First-principles data

| formula | symmetry | case | functional | remark | result |
|---|---|---|---|---|---|
| H/Ru(0001) (1 ML, fcc hollow) | - | C atom (in C6H12; bonded to H and 2 C, and to Ru of the surface; C-C 1.49 to 1.54 Å, C-surface Ru 2.17 Å) of reacted 3-hexyne (turned into C6H11 (with H from the slab, on H and Ru)), coverage 0.99 per nm² | RPBE ΔSCF on r2SCAN+rVV10 geometries | its lab check passed, but had no case like this; other products may be lower | C 1s binding energy (referenced to the Fermi level, calibrated to one measured line) 283.62 eV |
| m-ZrO$_{2}$ (111) slab in vacuum (P21/c, 8 cation layers) | - | with 4 × (O replaced by 2 F) on each face per 49 Å² cell | r2SCAN+rVV10 | not checked against measurements; the k-mesh can miss a band edge | electron affinity from the bulk CBM, averaged over both surfaces 5.64 eV |
| hydrogenated amorphous silicon carbonitride (a-SiCN:H, 39 at.% H, Si$_{36}$N$_{22}$C$_{28}$H$_{54}$ cell) | - | reaction Si-N + HBr → Si-Br + H-N of one molecule with one Si-N bond, at one 1.77 Å bond picked as typical, with the attacked Si bonded to 1 N and 3 C, and the leaving N to 3 Si at angles of 113° and 119° to the bond | r2SCAN on r2SCAN+rVV10 geometries | barely checked against measurements; the glass is a bond-switching model; probably about 0.2 eV too low, to judge by coupled cluster on molecules; the highest of 2 saddles; the molecule is no longer intact at the start | E$_{a}$ (from the molecule's lowest state next to the bond) 1.52 eV |
| methylated amorphous SiO2 (a model of SiOCH), with 2.8 Si-CH3 and 1.4 OH per nm² | - | reaction O-H* + SiMe2Cl2 → O-SiMe2Cl* + HCl (SiMe2Cl2 = dichlorodimethylsilane), 1.45 nm² cell | rev-vdW-DF2//r2SCAN+rVV10 | not checked against measurements; one patch of a glass that a learned potential made; the slab may have a lower form | E(adsorbed products) − E(separated reactants) -0.68 eV; reaction energy between isolated reactants and isolated products -0.40 eV; product desorption energy 0.28 eV |
| the reaction CNC(CH3)(O)NC* → CH3C(O)NC* + CN* on Rh(111) | - | - | harmonic transition-state theory on rev-vdW-DF2 | this method missed its lab check on barriers | log10 k$_{f}$(200 °C) in s⁻¹ 12.7; log10 k$_{f}$(300 °C) in s⁻¹ 12.8; log10 k$_{f}$(400 °C) in s⁻¹ 12.9; log10(k$_{rev}$/s⁻¹) at 300 °C, per site at unit coverages 4.3 |
| Al4Ca | I4/mmm | off-center Cl on Al's site, the 4d Al site | r²SCAN | - | Ω$_{rel}$ (supercell size: 180 sites) 8.3 Å^3; distance from the point-defect atom to the closest aluminum atom 2.43 angstrom; off-center displacement of the Cl defect atom 1.50 angstrom |
| SiH2(NMe2)2 adsorbed on β-Si3N4(0001) with 6.0 NH2 and 6.0 NH per nm² | - | coverage 0.67 per nm², intact | r2SCAN+rVV10 | - | deformation energy of the surface 0.01 eV; molecular deformation energy on adsorption 0.04 eV; interaction energy between the deformed adsorbate and the deformed surface -0.60 eV; change in nonlocal dispersion energy on adsorption -0.40 eV |
| Sc-doped rocksalt AlN with 25% of the cation sites substituted | - | stress-free, one quasi-random Al36Sc12N48 cell | r2SCAN+rVV10 | - | average effective coordination number of Al 5.9; average bond length of Al 2.055 angstrom; average effective coordination number of Sc 5.9; average bond length of Sc 2.152 angstrom; average effective coordination number of N 5.8; average bond length of N 2.075 angstrom |
| bare TiN(100) versus methylated amorphous SiO2 (a model of SiOCH), with 2.8 Si-CH3 and 1.4 OH per nm² | - | initial uptake of TiCl4 with no inhibitor, precursor at 10 Pa | transition-state theory on rev-vdW-DF2//r2SCAN+rVV10 (no better than guessing on published processes) | this method missed its lab check on sticking probabilities; first steps on ideal surfaces, not a film's selectivity; one patch of a glass that a learned potential made; the slab may have a lower form; this approach missed its lab check on selectivity; uptake on TiN(100) may be too high | log10(rate on TiN(100) / rate on SiOCH) at 150 °C 4.5; log10(rate on TiN(100) / rate on SiOCH) at 250 °C 4.5; log10(rate on TiN(100) / rate on SiOCH) at 350 °C 4.4 |
| Σ3(77$\bar{2}$)/(1 1 10)[1$\bar{1}$0] asymmetric tilt GB in bcc Mo | - | - | LAK + Landauer transport | the same calculation in r2SCAN missed its lab check; may not be converged | AR 0.955 fΩ m²; average electron reflection coefficient, incident from the (77$\bar{2}$) grain 51.3 %; average electron reflection coefficient, incident from the (1 1 10) grain 53.9 %; Landauer conductance per unit area 0.5512 ×10¹⁵ S/m² |
| gas-phase ion-pair formation e⁻ + Ga(EtCp)Me → Ga(EtCp)⁺ + CH3⁻ + e⁻ | - | - | ωB97M-V//ωB97X-D3(BJ) | not checked against measurements | minimum energy thermochemically required for the reaction at 0 K 8.03 eV |
| gas-phase dissociative electron attachment e⁻ + SbHMe → SbH + CH3⁻ | - | - | ωB97M-V//ωB97X-D3(BJ) | not checked against measurements | minimum energy thermochemically required for the reaction at 0 K 2.18 eV |
| 4H-SiC | - | carbon interstitial, 4H polytype, charge +1, spin 1/2, about C1 symmetry | DD-PBE0 on HSE06 geometries | - | total carbon spin population 0.83 electrons; total silicon spin population 0.17 electrons |
| fcc Cu(111) / C54 TiSi2(001) junction | - | listed from the bottom up, matched at 13:4 surface cells, strained by up to 2.4%, each crystal's close-packed rows turned from the last one's by 15°, with a the shortest axis and c the longest | RPBE | the same calculation in r2SCAN missed its lab check; an idealized interface | work of adhesion between lower Cu and upper TiSi$_{2}$ 1.93 J/m2 |
| HfO$_{2}$/SiO$_{2}$ gate stack on Si(001) | - | O atom (bonded to 2 Si at 1.63 to 1.64 Å with an angle of 158°; 2.6 Å from the defect's centre; 0.1 Å into the Si from the Si/SiO2 interface at the channel's upper face) at interstitial H (charge 0; spin moment 1 μB; 0.2 Å into the Si from the Si/SiO2 interface at the channel's upper face) in a stack | HSE06 | one small model of the interface | oxygen partial atomic charge (IAO scheme, ground state) -0.90 e |
| gas-phase dissociative ionization e⁻ + TeCl(NHMe) → TeCl⁺ + NHMe + 2 e⁻ | - | - | ωB97M-V//ωB97X-D3(BJ) | not checked against measurements | minimum energy thermochemically required for the reaction at 0 K 11.03 eV |
| tantalum substituted for copper at the (101)[010] symmetrical tilt grain boundary in theta-CuAl$_{2}$ | - | one solute atom per 0.92 nm² | RPBE | not checked against measurements; a lower structure of the clean boundary exists; the solute relaxes over 1 Å off that site | energy of the solute at its most stable segregation site minus that on a substitutional site in bulk CuAl$_{2}$ -0.41 eV |
| Si(100) (2×1) surface with two H per dimer, one on each dimer atom | - | reaction Si-H* + AlEt3 → Si-AlEt2* + C2H6 (ligand exchange on a hydrogen-ended surface), 1.18 nm² cell | transition-state theory on HSE06-D3(BJ)//r2SCAN+rVV10 | not checked against measurements | base-10 logarithm of the rate constant (s⁻¹) at 100 °C, with the adsorbed state as the initial state 1.4; base-10 logarithm of the rate constant (s⁻¹) at 200 °C, with the adsorbed state as the initial state 3.7; base-10 logarithm of the rate constant (s⁻¹) at 300 °C, with the adsorbed state as the initial state 5.3; base-10 logarithm of the rate constant (s⁻¹) at 400 °C, with the adsorbed state as the initial state 6.3 |
| gaseous IrMeF2 | - | name: difluoro(methyl)iridium | ωB97M-V//ωB97X-D3(BJ) | - | contribution of iridium 5d atomic orbitals to the molecular orbital that loses an electron on vertical ionization 70 %; contribution of iridium 6s atomic orbitals to the molecular orbital that loses an electron on vertical ionization 24 %; contribution of carbon 2p atomic orbitals to the molecular orbital that loses an electron on vertical ionization 4 %; r.m.s. radius of the orbital that loses an electron on vertical ionisation 1.3 angstrom |
| the gas-phase reaction VCp2 + H2O → VCp(OH) + CpH | - | - | ωB97M-V//PBE0-D3(BJ) | not checked against measurements | ΔH$_{rxn}$ at 298 K 118.7 kJ/mol; free energy change ΔG for the reaction at 298 K, 1 bar 106 kJ/mol; free energy change ΔG for the reaction at 500 K, 1 bar 97 kJ/mol; free energy change ΔG for the reaction at 700 K, 1 bar 87 kJ/mol |
| gaseous P(NMe2) | - | - | PBE0-D3(BJ) | - | R(P-N), central atom-ligand 1.648 angstrom; intrinsic atomic orbital partial charge on the central phosphorus 0.07 e; net Bader charge on the P center 0.60 e |
| amorphous oxide with a metal composition of In:Ga:Zn = 2:2:1 | - | In atom (bonded to 5 O; 3.30 Å from the defect) at interstitial H (charge -1; as H on metal; nearest metals Ga at 1.8 Å, In at 1.9 Å, Ga at 2.8 Å, In at 3.1 Å and In at 3.3 Å) | r²SCAN | such values missed their lab check, which had only other elements; a learned potential made the glass; usually not the lowest form at this charge | ¹¹⁵In quadrupolar coupling constant C_Q 251 MHz; asymmetry parameter of the nuclear quadrupole interaction 0.50 |
| CoSi | P2$_{1}$3 | random distribution of Ge on the Si sublattice, 6.2 per 100 lattice sites, or 12% of the Si sites | GGA-PBEsol | - | typical Ge–Ge NN distance 3.30 angstrom; typical separation of Ge from its nearest Si neighbour 2.73 angstrom; typical separation of Ge from its nearest Co neighbour 2.34 angstrom; typical Si–Si NN distance 2.71 angstrom; typical separation of Si from its nearest Co neighbour 2.30 angstrom; typical Co–Co NN distance 2.68 angstrom |
| gas-phase ligand-exchange reaction CrO$_{2}$Cl$_{2}$ + Si$_{2}$H$_{6}$ → CrH(O)$_{2}$Cl + SiH$_{3}$SiH$_{2}$Cl | - | - | ωB97X-D3(BJ) | a species has a lower, rearranged form | reaction entropy ΔS$_{r}$ (298 K, 1 bar) 26.9 J/(mol K); vibrational zero-point term in Δ$_{r}$H -0.2 kJ/mol |
| Rh$_{2}$Si | Pnma | nitrogen displaced off-center from the rhodium lattice site, the 4c Rh site whose nearest neighbor is Si at 2.39 Å | GGA-PBEsol | not checked against measurements | relative formation energy of N (most stable site = 0) under extreme Rh-rich conditions, at which a native defect forms at no energy cost 2.52 eV; relative formation energy of N (most stable site = 0) under extreme Si-rich conditions, at which a native defect forms at no energy cost 0.03 eV; E$_{f}$ − E$_{f}$,min for N sites at mid-range chemical potentials 0.72 eV |
| InGaZnO$_{4}$ (amorphous, low density, 5.53 g/cm³) | - | O atom (bonded to 1 In and 2 Ga; 2.62 Å from the defect) at an O vacancy (charge 0; the missing O was bonded to 1 In, 2 Ga and 1 Zn; nearest metals Zn at 1.5 Å, Ga at 1.7 Å, Ga at 2.3 Å, In at 2.4 Å and Ga at 3.7 Å) | r²SCAN | such values missed their lab check; a learned potential made the glass | NQCC C_Q for ¹⁷O 6.10 MHz; asymmetry parameter of the nuclear quadrupole interaction 0.53 |
| Os | P6$_{3}$/mmc | shear displacement of 1/3[2$\bar{1}$$\bar{1}$0] across the (0001) slip plane | RPBE on r2SCAN geometries | not checked against measurements | unstable stacking energy, atoms relaxed only perpendicular to the fault plane 1833 mJ/m² |
| amorphous oxide of In and Zn in the atomic ratio 1:3 | - | O atom (bonded to 1 In and 3 Zn at 1.96 to 2.23 Å), defect-free, quenched sample 4 | LAK on r2SCAN geometries | such values missed their lab check; a learned potential made the glass | NQCC C_Q for ¹⁷O -1.70 MHz |
| amorphous In-Ga oxide (In:Ga = 2:1) | - | O vacancy (charge +1; the missing O was bonded to 1 In and 2 Ga; nearest metals Ga at 2.1 Å, Ga at 2.5 Å, In at 2.6 Å, In at 3.3 Å and Ga at 3.3 Å) | r²SCAN | not checked against measurements; a learned potential made the glass; it may ionize in a larger cell; this form is never the stable one in HSE06 | standard deviation σ of the entire In, Ga and H hyperfine pattern in ESR 103.5 mT; rms EPR linewidth ΔB$_{rms}$ (whole pattern, In, Ga and H hyperfine structure, top-contributing nucleus left out) 52.5 mT; spin participation ratio (as a fraction of a cell of about 180 atoms) 0.040 |
| 2H-MoS$_{2}$ (monolayer, free-standing), defect: adjacent V_Mo + V_S | - | - | r2SCAN+rVV10 | such values missed their lab check | (−1/−2) double acceptor level above the valence band 2.06 eV; (−1/−2) double acceptor level below the conduction band -0.29 eV; Fermi-level position of the -1/-2 charge-state transition, with the vacuum level as zero -4.10 eV |
| polar dissociation of an isolated AlF(OH)$_{2}$ molecule to Al(OH)$_{2}$⁺ and F⁻ by electron impact | - | - | r2SCAN-D4//ωB97X-D3(BJ) | not checked against measurements; a structure keeps a stray imaginary mode | minimum energy thermochemically required for the reaction at 0 K 10.71 eV |
| monoclinic HfO2 | P21/c | Hg on Hf's site, net spin 1 μB at charge -3 and 0 μB at charge -4, in a metastable form at charge -3 | HISS | one charge is never the lowest (negative U); it has rearranged away from the named sites; the host also self-traps holes; such barriers missed their lab check, and real ones can be far lower | E$_{b}$ (Marcus), hole capture, q = -4 1.45 eV |